- GaN (wurtzite), Be content 12.5% and Sn content 12.5% of cation sites, zero stress, one Ga36Be6Sn6N48 special quasirandom structure (SQS): DFT-r2SCAN (remark: not checked against measurements) a-axis lattice constant 3.185 Å, c lattice parameter 5.171 Å
- Ru(TMM)(p-cymene)/(CH3)3CNH2 thermal ALD process for Ru on Ru(0001), doses: 10 Pa for 2 s then 100 Pa for 10 s, with 5 s purges, cymene: p-cymene, tmm: trimethylenemethane: a mean-field microkinetic model on RPBE//rev-vdW-DF2 (worse than guessing on published processes) (remark: this model missed its lab check; the model has no sink for the precursor's carbon, so any that stays limits growth; no growth of Ru; that may be false, as this functional puts deposition too far uphill) net growth per cycle (GPC) of Ru at 100 °C 0.00 atoms/nm², net growth per cycle (GPC) of Ru at 200 °C 0.00 atoms/nm²
- Ga-Zn-O in the amorphous phase (Ga:Zn at. ratio 1:2), H atom (neighbours Ga at 1.68 Å (which has 4 O), Zn at 1.71 Å (3 O); nearest O at 2.45 and 2.68 Å) at an O vacancy holding one H (charge +1; as H on metal; the missing O was bonded to 1 Ga and 3 Zn; nearest metals Ga at 1.8 Å, Zn at 1.9 Å, Zn at 2.4 Å, Zn at 3.0 Å and Zn at 3.2 Å): HSE06 on r2SCAN geometries (remark: such values missed their lab check, which had only other elements; a learned potential made the glass) ²H C_Q 0.077 MHz, asymmetry parameter η of the electric field gradient tensor 0.27
- gaseous SnH2(AsH3), name: (arsine)dihydridotin: binary-encounter-Bethe (BEB) theory on Hartree-Fock orbitals with an ωB97M-V threshold (remark: not checked against measurements) total ionisation cross section σ_ion for 70 eV electrons 10.6 Å², total ionisation cross section σ_ion for 100 eV electrons 9.54 Å², total ionisation cross section σ_ion for 200 eV electrons 6.80 Å², total ionisation cross section σ_ion for 500 eV electrons 3.68 Å², total ionisation cross section σ_ion for 1000 eV electrons 2.16 Å²
- Co substituting for Cu at the (101)[010] symmetric tilt grain boundary in θ-CuAl2, substituting for Cu on the boundary plane, one solute atom per 0.92 nm²: DFT-r2SCAN (remark: not checked against measurements; a lower structure of the clean boundary exists) energy change on moving the solute from a substitutional site in bulk CuAl2 to the segregation site -0.06 eV
- atomic O adsorbed on Mo(110) precovered with 5.3 Br per nm², 1.12 nm² cell: rev-vdW-DF2 (remark: this method missed its lab check on clean surfaces) formation energy ΔEf with respect to gaseous H2O and H2 -1.45 eV, ΔE_ads relative to the clean surface (positive = weaker adsorption) 0.38 eV
- amorphous Ga-Zn oxide (Ga:Zn = 5:1), O atom (neighbours Ga at 1.86 Å (which has 4 O), Ga at 1.88 Å (4 O), Zn at 1.97 Å (4 O); H at 2.27 Å; 2.27 Å from the defect) at interstitial H (charge 0; as H on metal; nearest metals Zn at 1.8 Å, Zn at 2.3 Å, Ga at 2.5 Å, Ga at 2.9 Å and Ga at 3.1 Å): HSE06 on r2SCAN geometries (remark: a learned potential made the glass; this form is never the stable one in HSE06) ¹⁷O a_iso -44.8 MHz, smallest-magnitude principal value of the ¹⁷O hyperfine tensor -26.5 MHz, intermediate-magnitude principal value of the ¹⁷O hyperfine tensor -26.6 MHz, ¹⁷O hyperfine coupling Azz (largest-magnitude principal value) -81.3 MHz
- gaseous GeBrI2, name: bromodiiodogermyl radical: CCSD(T)//ωB97X-D3(BJ) (remark: not checked against measurements) vertical ionization energy 8.39 eV, ionization energy (adiabatic) 7.70 eV, EA_adiab 3.80 eV